DFT results

wadeite-type O₉Rb₂Si₃Ti / HSE06 / calculated bandgap energy 5.1 eV
tetragonal Nb₄Pb₂Ta₁₉ (space group P4/mmm) / r²SCAN / average surface energy of the equilibrium crystal shape 0.83 J m-2 / relative area of the most exposed facet family in the Wulff construction 76 % / flatness of the equilibrium crystal habit 5.63 / elongation of the crystal's equilibrium form 1 / ECS sphericity 0.58 / E_f of a 5 nm nanoparticle 0.229 eV atom⁻¹
orthorhombic Al₂HgLi₂S₅ (space group C222₁) / HSE06 / calculated minimum direct band gap 3.41 eV
monoclinic As₁₆Cd₁₂Mg₅Sr₇ (space group Cm) / r²SCAN / formation energy -0.8 eV atom⁻¹